First-principles data

DFT-r2SCAN gives Sr3LaNb3O12 [R3] an average QTAIM atomic volume of Sr of 16.1 Å^3, an average QTAIM atomic volume of La of 17.6 Å^3, an average QTAIM atomic volume of Nb of 9.1 Å^3 and an average QTAIM atomic volume of O of 13.4 Å^3.

DFT-r2SCAN gives CrFeCoGe [Imm2] a per-atom electron population of the occupied Ge(4s) states of 1.4, a centre of gravity of the occupied Ge 4s states with respect to the Fermi energy of -10.13 eV, a per-atom electron population of the occupied Ge(4p) states of 3.2 and a centre of gravity of the occupied Ge 4p states with respect to the Fermi energy of -4.67 eV.

DFT-r2SCAN predicts that La4IrAg3 [P4/mmm] has a N(E_F) with SOC of 0.84 per eV per atom.

r²SCAN+rVV10 gives Sn3TeSe3 [P21/m] a density of states at the Fermi energy of 0.31 per eV per atom.

r²SCAN+rVV10 gives Cs2Tl2Te2Se [C2/m] a mean net atomic charge of Cs from Bader analysis of 0.79 e, a mean net atomic charge of Tl from Bader analysis of 0.42 e, a mean net atomic charge of Te from Bader analysis of -0.78 e and a mean net atomic charge of Se from Bader analysis of -0.86 e.

r²SCAN+rVV10 predicts that Ag3ReBr2Cl6 [C2/m] has a mean net atomic charge of Ag from Bader analysis of 0.63 e, a mean net atomic charge of Re from Bader analysis of 1.86 e, a mean net atomic charge of Br from Bader analysis of -0.40 e and a mean net atomic charge of Cl from Bader analysis of -0.49 e.

r²SCAN+rVV10 predicts that Y4GaI5 [C2/m] has a bare Drude plasma energy of 2.13 eV, a minimum unscreened plasma energy over polarizations of 1.06 eV, a ħω of the lowest plasmon of 15.32 eV, a solar absorptance at zero transmittance of 71 %, a VLT (10 nm film) of 62 % and an energy width ΔE of the hyperbolic window of 0.52 eV.

r²SCAN+U predicts that CaCo3V4O12 [P1] has an elastic tensor component C11 of 363 GPa, an elastic tensor component C12 of 143 GPa, an elastic tensor component C13 of 144 GPa, an elastic tensor component C22 of 345 GPa, an elastic tensor component C23 of 138 GPa and an elastic tensor component C33 of 347 GPa.

DFT-r2SCAN gives Er3Ir3Ga8 [Immm] an elastic tensor component C11 of 200 GPa, an elastic tensor component C12 of 75.6 GPa, an elastic tensor component C13 of 75.9 GPa, an elastic tensor component C22 of 167 GPa, an elastic tensor component C23 of 80.9 GPa and an elastic tensor component C33 of 191 GPa.

DFT-r2SCAN gives ScHf3N4 [Pm-3m] a principal component of the electric field gradient at the scandium site of 0.00 ×10²¹ V/m², a principal component of the electric field gradient at the hafnium site of 1.27 ×10²¹ V/m², an EFG asymmetry parameter η at the Hf site of 0.00, an absolute value of the nuclear quadrupole coupling constant of hafnium of 103 MHz and a max. NQR freq. (Hf) of 22.1 MHz.

r²SCAN with spin–orbit coupling predicts that TaAsO4 [P-1] has a valence-band spin splitting of 0.00 meV, a spin-splitting parameter α of the valence band of 0.00 eV Å, a conduction-band spin splitting of 0.00 meV and a coefficient α of the linear-in-k spin splitting in the conduction band of 0.00 eV Å.

DFT-HSE06 gives KZnTiSe3 [P21/m] a computed minimum direct band gap of 1.34 eV.

r²SCAN+rVV10 predicts that Y3Ag3TiSe8 [R-3m] has an average QTAIM atomic volume of Ag of 19.4 Å^3, an average QTAIM atomic volume of Y of 15.1 Å^3, an average QTAIM atomic volume of Ti of 10.1 Å^3 and an average QTAIM atomic volume of Se of 31.6 Å^3.

r²SCAN+U predicts that MnPdTeO6 [P-31c] has a total magnetic moment per atom of 0.00 μB/atom.

r²SCAN+rVV10 gives Rb2HgIn2I6 [P-1] an energy above the ground-state hull of 0.0 meV atom⁻¹, a cohesive energy E_c of 2.46 eV per atom, a crystallographic density D_x of 4.99 g/cm3 and a formation energy with SOC of -0.958 eV per atom.

DFT-r2SCAN predicts that Ba3(CO3)Cl4 [Pnma] has a modulus of rigidity of 15.9 GPa, a Young's modulus (Y) of 41.4 GPa, a transverse contraction ratio of 0.30, a crystallographic density D_x of 4.07 g/cm3, a bulk modulus (K) of 33.9 GPa and a universal anisotropy of 0.42.